Task: estimate the DFT (r2SCAN) result for an O interstitial neighboring an O interstitial in zinc blende Si$_{0.5}$Ge$_{0.5}$ (an ordered alloy, charge 0, Cs symmetry, atom: one of the defect's two O, with 1 Si and 1 Ge as neighbours).
Answer: valence angle ∠(Si–O–Ge) 128 °